DFT results

Q: What does transition-state theory on HSE06-D3(BJ)//r²SCAN+rVV10 give for bis(ethylcyclopentadienyl)ruthenium adsorbed on a full inhibitor layer of trimethoxy(propyl)silane (bound by Si(nPr)(OMe)3 + H* → SiC5H13O2* + CH4O; 2.8 per nm²), less one molecule per cell, on amorphous SiO2 surface with an OH density of 4.1 nm⁻² (simulation cell cross-section 1.45 nm²) (remark: not checked against measurements; one patch of a glass that a learned potential made; the slab has a lower form; with estimated vibrations)?
A: The activation energy for molecular desorption from the Arrhenius equation at 250 °C is 0.73 eV, the lg(k_des/s⁻¹), molecular desorption, T = 150 °C is 9.5, the lg(k_des/s⁻¹), molecular desorption, T = 250 °C is 11.2 and the lg(k_des/s⁻¹), molecular desorption, T = 350 °C is 12.3.